N interface diffusion at the Rh(111) ∥ β-Si3N4(0001) CSL interface (matched at 25:3 surface cells, rotated by 30°, Si3N4 strained by 2% and 2%) was studied in DFT-PBEsol (remark: the same calculation in r2SCAN missed its lab check; an idealized interface), where its diffusion activation energy along [-101], including any defect formation equals 1.33 eV, its diffusion activation energy along [1-21], including any defect formation equals 1.33 eV, its activation energy difference relative to bulk diffusion, along the easiest direction equals -0.06 eV and its activation energy of the triple product sδD_gb minus that of bulk diffusion (easiest direction) equals -1.12 eV.
The step running along the [010] direction on the (100) facet of Ni (Fm-3m, cubic) (unreconstructed, one layer high, from the vicinal (701) surface with terraces 12.1 Å wide, for the Ni atom with 11 neighbours within 2.94 Å) was studied in DFT-PBEsol, where its displacement Δz from the ideal bulk site along the outward normal of the vicinal surface equals 0.04 Å, its average relative bond-length change Δd/d_bulk equals -0.5 %, its occupied d-band center relative to the Fermi level equals -2.04 eV and its local magnetic moment equals 0.65 μB.
Within transition-state theory with Eckart tunneling on ωB97M-V//ωB97X-D3(BJ), the gas-phase formation of Pt(NH2)3F3 and HF from Pt(NH2)2F4 and NH3 by protonolysis (remark: this method missed its lab check on rates; spin-contaminated; a species has a lower, rearranged form; part of the path wasn't followed, so the barrier may be higher) is found to have a common logarithm of the limiting high-pressure reaction probability per collision at 100 °C of -16.5, a common logarithm of the limiting high-pressure reaction probability per collision at 200 °C of -14.2, a common logarithm of the limiting high-pressure reaction probability per collision at 300 °C of -12.7 and a common logarithm of the limiting high-pressure reaction probability per collision at 400 °C of -11.7.
Within rev-vdW-DF2, Rh(100) with adsorbed CH3C(O)O is found to have a smallest bond length between O of the adsorbate and Rh of the surface of 2.07 Å, a longest C–H bond in the adsorbed species of 1.10 Å, an intramolecular C–C bond length of the adsorbed species of 1.50 Å and an internal C-O bond length of the adsorbate of 1.27 Å.
an O vacancy with 2 N in place of 2 O beside it near the interface of amorphous Al2O3 on β-Ga2O3(-201) (1.1 Å into the amorphous Al2O3 from interface 1) was studied in TASK (remark: one site in one model; a metastable level in HSE06; the same calculation in HSE06 missed its lab check), where its (-1/-2) CTL referenced to the VBM of β-Ga2O3 equals 4.21 eV.
Within ωB97X-D3(BJ), the product complex of the gas-phase ligand exchange TaBr5 + GeH4 → TaHBr4 + GeH3Br (singlet) is found to have a Ge–Br distance (bond formed in the reaction) of 2.34 Å and a Ge–Br Mayer BO (bond made in the reaction) of 0.87.
Within DD-r2SCAN, F on O's site next to F on O's site in α-quartz GeO2 (P3121) (in its lowest form at each charge) (remark: the pair may not be bound; not checked against measurements) is found to have a relaxation volume ΔV_rel of the +2 charge state, Fermi energy at the valence band edge of -2.8 Å^3, a charge-state +2 relaxation volume, Fermi level pinned to the conduction band edge of 12.3 Å^3, a rate of change of the formation energy with equibiaxial tensile strain in (001), charge +2, Fermi level at the top of the valence band of 16 meV/%, a strain derivative of the defect formation energy for uniaxial stress along [100] (tensile strain positive), charge state +2, E_F at the VBM, minimum over defect orientations of -20 meV/% and a maximum strain derivative of the defect formation energy over orientations, uniaxial tension along [100], charge state +2, Fermi level at the VBM of 21 meV/%.
Within HSE06 on r2SCAN geometries, an In atom (with a share of the trapped electrons; neighbours O at 2.14, 2.20, 2.22 and 2.35 Å; nearest metal In at 2.92 Å; 1.78 Å from the defect) at an O vacancy with one H 2.1 Å away (charge -1; as H on metal; the missing O was bonded to 3 In and 1 Zn; the metals nearest to the vacant site are In at 1.6 Å, In at 1.8 Å, Zn at 2.4 Å, In at 2.8 Å and In at 3.5 Å) in amorphous 10:1:1 indium-gallium-zinc oxide (remark: such values missed their lab check, which had only other elements; a learned potential made the glass; it may ionize in a larger cell; metals trap two of the electrons, and in HSE06 such forms are almost never as stable as charge +1) is found to have a ¹¹⁵In nuclear quadrupole coupling constant (C_Q) of -231 MHz and an EFG asymmetry parameter η of 0.43.